DFT results

HSE06 gives Na_Zr in Ag1 Zn2 Zr1 in P4/mmm (1 of 8 replaced) (remark: doubtful: the average over energy may be far from the value at the Fermi level itself, and can even change the other way) a density of states within about 0.4 eV of the Fermi level of 0.406 states/eV per atom.
optPBE-vdW gives Zn_Al (site 3 of 3) in Al8 Rh1 Y2 in P4/mmm (x_Zn = 6.25%) a density of states within about 0.4 eV of the Fermi level of 0.306 states/eV per atom.
PBEsol predicts that In4 Sc4 Y5 in I4/m has a density of states within about 0.4 eV of the Fermi level of 1.116 states/eV per atom, a shear modulus (Hill average) of 21.17 GPa, a Young's modulus (Hill average) of 56.57 GPa, an elastic constant C11 of 65.71 GPa, an elastic constant C12 of 51.26 GPa and an elastic constant C13 of 48.72 GPa.
r²SCAN+rVV10 gives K_i (q = 0) in Co1 H6 K2 Mg1 in P-3 (30 atoms per supercell) a density of states within about 0.4 eV of the Fermi level of 0.121 states/eV per atom, a spin polarisation near the Fermi level of 99.08 %, a net spin moment of the cell of 4 μB and a largest spin moment on one atom of 0.946 μB.
SCAN predicts that Ti_i (q = 0) in P3 Ti4 in I-43d (28 atoms per supercell) has a density of states within about 0.4 eV of the Fermi level of 0.612 states/eV per atom.
WC gives Nb_Zr in B4 V1 Zr1 in P6/mmm (1 of 4 replaced) a density of states within about 0.4 eV of the Fermi level of 0.372 states/eV per atom.
PBEsol gives Cr_Pt (site 1 of 3) in tetragonal Pt3Al in P4/mbm (1 of 24 replaced) a density of states within about 0.4 eV of the Fermi level of 0.529 states/eV per atom, a spin polarisation near the Fermi level of 10.05 %, a net spin moment of the cell of 3.032 μB and a largest spin moment on one atom of 2.890 μB.
r2SCAN gives Al substituting for Si (next to 3 Co and 6 Zr) in ZrCoSi in P21/m (1 in 12) (remark: doubtful: the average over energy may be far from the value at the Fermi level itself, and can even change the other way) a density of states within about 0.4 eV of the Fermi level of 0.643 states/eV per atom.